Within AM05, rhombohedral MgNi₄O₈ in No. 166 is found to have a highest spin magnetic moment among all atomic sites of 1.450 μB.
monoclinic Mg₄La₄N₄S₃O in No. 8 was studied in AM05 (remark: doubtful: it includes the strain energy of another functional's geometry), where its E_form equals -1.41 eV per atom.
Pb substituting for Ge in LaPtGeSi in P21/m (1 in 8) was studied in AM05, where its density of states N(E) averaged over approximately EF ± 0.4 eV equals 0.368 states/eV per atom.
Within HSE06, a Bᵢ[0] center in trigonal Y₃GeTe₂ in No. 164 (simulation box of 24 atoms) is found to have a density of states N(E) averaged over approximately EF ± 0.4 eV of 0.314 states/eV per atom.
the trigonal NaAg₂TlSe₂(11-20) surface in No. 164 (4.5-Å-thick slab) was studied in MS1, where its ionisation energy equals 4.23 eV.
A Va_Bi[0] center in PbFCl-type BiOBr (24-atom host supercell, chemical potentials taken from the elemental phases) was studied in rev-vdW-DF2, where its defect formation enthalpy ΔHf equals 6.77 eV.
Cr2Fe in Fmmm was studied in MEAM (force field) (remark: without LO-TO splitting), where its ω_max(Γ) equals 253 cm-1.
Within PBEsol, a Bi_Sn center in monoclinic SnSi₂Ge₃ in No. 4 (1 out of 4) (remark: doubtful) is found to have a substitution energy of 0.87 eV.
A W_Si center in cubic SiC₂N₄ in No. 224 (1 out of 8) was studied in PBEsol (remark: doubtful), where its highest spin magnetic moment among all atomic sites equals 0.641 μB.
the rhombohedral Sc₄Pd₂Al(0001) surface in No. 166 (22.0-Å-thick slab) was studied in HSE06 (remark: doubtful: it includes the strain energy of another functional's geometry), where its specific surface energy equals 0.97 J/m^2.
Within LDA, an Ag_Ir center (6-fold site) in cubic Sc₄Ir₇Ge₆ in No. 229 (doped with 14.3% silver) is found to have a density of states N(E) averaged over approximately EF ± 0.4 eV of 0.421 states/eV per atom.
A Va_Mg[0] center in rhombohedral Mg₂Au₄CuSn in No. 166 (simulation box of 32 atoms) was studied in r2SCAN, where its density of states N(E) averaged over approximately EF ± 0.4 eV equals 0.287 states/eV per atom.